Calculated properties

bare monoclinic HfO₂(-111), reaction AlMe2Cl → AlMeCl* + Me* (dissociative adsorption), lateral cell size 1.31 nm² by r2SCAN+rVV10 (remark: this method missed its lab check on barriers; a higher saddle may lie on the way; other bonds change too) → E(TS) − E(adsorbed reactants) 0.74 eV, energy of the transition state with respect to the infinitely separated reactants -2.23 eV, Ea,rev 0.12 eV
monolayer MoS₂ with an areal density of 2.9 nm⁻² of Cl substituted on the S sublattice, recoil ejection of MoCl2 from the surface, MoCl₂ kicked as a unit along the outward surface normal, shared ligands included, bound by 4 Mo-S and 4 Cl-Mo bonds, Mo 1.90 Å below the topmost atom, 1.40 nm² supercell, T = 0 K by r2SCAN+rVV10 on r2SCAN geometries (remark: not checked against measurements) → frozen-fragment dissociation energy for loss of neutral MoCl₂ 10.52 eV
SiCl₄* scission to SiCl₃* + Cl* on Si-terminated NiSi₂ (111) precovered by 8.7 Cl nm⁻², lateral cell area: 1.15 nm² by RPBE//rev-vdW-DF2 (remark: the barrier may be too high, as the path starts above the reactants' lowest state; the surface itself rearranges; the layer rearranges into a higher form than its reference, and a lower one may exist; the barrier may be too low, as DFT didn't follow the whole path) → ETS relative to the gas-phase reactant 4.07 eV
amorphous Al2O3 on amorphous In3GaZn2O8, added N atom (bonded to 4 Al at 1.80 to 1.99 Å; 5.3 Å into the amorphous Al2O3 from the interface) at an O vacancy with added N (charge -1; 5.3 Å into the amorphous Al2O3 from the interface) in a stack by PBEsol ΔSCF on HSE06 geometries (remark: atoms' shifts narrowly missed their lab check; one small model of the interface) → core-level N 1s binding energy (on a scale that puts the mean O 1s line of the amorphous Al2O3 at 531 eV, calibrated to one measured line of each element) 395.20 eV
single iridium adatom on silver (111) subjected to 1.5% in-plane biaxial compression by r2SCAN+rVV10 (remark: functionals disagree on its spin) → shortest distance to an Ag atom at the most stable adsorption site 2.62 angstrom, adsorption height at the most stable site, measured from the clean surface's topmost atom 1.95 angstrom, Bader charge at the most stable site -0.24 e, abs(ms) of the adatom from Hirshfeld partitioning, lowest-energy adsorption site 1.62 Bohr magnetons, energy in the hcp hollow less that in the fcc hollow 0.016 eV
amorphous Ga-Zn mixed oxide with a molar Ga-to-Zn ratio of 2:1, O atom (bonded to 2 Ga and 1 Zn; 2.98 Å from the defect) at an O vacancy holding one H (charge +1; as H on metal; the missing O was bonded to 3 Ga; nearest metals Ga at 1.6 Å, Ga at 2.2 Å, Ga at 2.7 Å, Zn at 3.2 Å and Ga at 3.5 Å) by LAK on r2SCAN geometries (remark: such values missed their lab check; a learned potential made the glass) → NQCC C_Q for ¹⁷O 4.74 MHz
N₂H₄/GaAs(110) adsorption system with a bare substrate, 0.74 intact molecules per nm² by r2SCAN+rVV10 (remark: this method missed its lab check) → adsorption energy (negative if bound) -1.46 eV
polar Pca2₁ HfO₂ containing La on 6.25% of cation sites together with compensating O-site vacancies on 1.56% of O sites, film orientation (111), biaxial strain +1%, one Hf₃₀La₂O₆₃ SQS, switching path: uniform, polar ↔ spacer layer swap by r2SCAN+rVV10 (remark: this method missed its lab check; real films switch at far lower fields) → intrinsic coercive field from the maximum slope of the switching path, forward 15.2 MV/cm, intrinsic Ec from the steepest slope of the path (backward) 11.4 MV/cm
a-SiO₂ with OH (reconstructed) + 5.5 HF nm⁻², recoil ejection of SiF3 from the surface, T = 0 K, supercell area 1.45 nm², one trajectory following a 23.74 eV outward normal recoil of the whole SiF₃ species, with its Si atom 1.77 Å deeper than the topmost atom and 2 Si–O bonds to the surface by r2SCAN molecular dynamics (remark: a learned potential made the glass) → vertical displacement of SiF₃ at 7.34 fs 0.53 angstrom, vertical displacement of SiF₃ at 14.55 fs 1.01 angstrom, vertical displacement of SiF₃ at 22.77 fs 1.51 angstrom, vertical displacement of SiF₃ at 32.82 fs 2.05 angstrom, vertical displacement of SiF₃ at 42.44 fs 2.50 angstrom, vertical displacement of SiF₃ at 55.77 fs 3.04 angstrom
3-atom bismuth cluster supported on bare β-Si₃N₄(0001), energetically preferred 3D or upright adsorption geometry by r2SCAN+rVV10 (remark: the surface is metastable, as it has a lower form) → shortest Bi-Bi internuclear distance in the cluster 3.07 angstrom, d_min to surface N 2.30 angstrom, sum of the Bader charges of the cluster atoms 1.03 e, Σm_Hirshfeld over the cluster atoms (spin only) 0.9 Bohr magnetons, E_adh, frozen free-cluster reference (positive = bound) 4.80 eV
wurtzite GaN in P63mc, Cd on Ga's site next to interstitial Li, charge +1, spin 1/2, about Cs symmetry, nucleus: Cd with 4 N at 2.10 to 2.21 Å and 1 Li at 2.40 Å, part of the defect, 2.19 Å from the atom with the most spin by HSE → atomic spin population (Voronoi partitioning) 0.038 electrons, s-projected spin magnetization within the atom's PAW sphere -0.015 electrons, site-projected net spin of p character (PAW sphere) 0.027 electrons, d-orbital spin population in the atom's PAW sphere 0.036 electrons, f component of the site's PAW-sphere spin magnetisation 0.003 electrons
perovskite CaTiO₃ doped with Bi and K on the Ca site (1 and 1 per 8 formula units, respectively), unstressed, most stable arrangement identified, Pm space group, pseudo-cubic notation with a ≤ b ≤ c by DFT-LDA (remark: the same calculation in PBEsol on the r2SCAN+rVV10 structure missed its lab check; functionals give different space groups) → optical relative permittivity parallel to a 6.29, relative permittivity at optical frequencies for E ∥ b 6.05, clamped-ion dielectric constant in the c direction 5.84